First-principles data

| compound | space group | system | method | result |
|---|---|---|---|---|
| Cd$_3$S$_5$Zn$_2$(100) surface | No. 5 | 4.5 Å thick layer | HSE | average nearest-neighbor distance ⟨d$_{NN}$⟩ 2.316 Å; z$_{max}$ − z$_{min}$ of the slab's atomic positions 3.929 Å; min. internuclear distance 2.228 Å |
| BiSbSc$_3$Te | No. 5 | - | MACE-MPA-0 (machine-learned potential) | enthalpy of formation -0.9 eV per atom |
| Nb2AlC MAX phase | P63/mmc | - | optB88-vdW | DOS within ~0.4 eV of E$_F$ 0.385 states/eV per atom |
| zinc-blende AlAs | F-43m | neutral Al-on-As antisite, 54-atom cell | LDA | total magnetization of the cell 1.998 Bohr magnetons; maximum local spin moment 0.158 Bohr magnetons |
| N$_2$Zr$_3$ | No. 71 | - | GGA-PBEsol | volume per atom 14 Å^3/atom |
| Pd$_8$Te | - | film with its surfaces parallel to the (110) planes, ca. 12 Å thick, outermost palladium exchanged for nickel | HSE | net spin moment 0.3 μB/atom |
| Al$_3$Ti | No. 139 | Bi on the Ti site (Bi$_{\mathrm{Ti}}$) (site 2 of 2), 12.5% Bi-doped | r²SCAN | unit-cell edge length a 3.886 Å; lattice parameter c 34.43 Å; average distance from the dopant site to its 12 nearest neighbors 3.092 Å; relative change in volume per atom 4.199 % |
| Ir$_2$La | No. 227 | - | HSE | enthalpy of formation -0.8 eV per atom |
| AlCrN$_2$Ti$_4$(11-20) surface | No. 187 | 7.3 Å thick layer | GGA-PBEsol | surface formation energy 2.3 J/m² |
| Co$_3$Ru$_3$TiW | No. 115 | neutral Ru on the Ti site (Ru$_{\mathrm{Ti}}$), 32 atoms per supercell, pure elements as reference | MACE-MPA-0 (machine-learned potential) | E$_{form}$ 2.1 eV |
| B$_2$Cu$_2$SSe$_3$ | No. 5 | - | WC | theoretical largest energy gap near the Fermi level 1.551 eV; theoretical electronic gap between occupied and empty levels 1.551 eV |
| Ti2AlC MAX phase | P63/mmc | W substituting for Ti, 1 in 16 | r²SCAN | unit-cell edge length a 3.052 Å; lattice parameter c 13.65 Å; average distance from the dopant site to its 3 nearest neighbors 2.090 Å; relative change in volume per atom -0.740 % |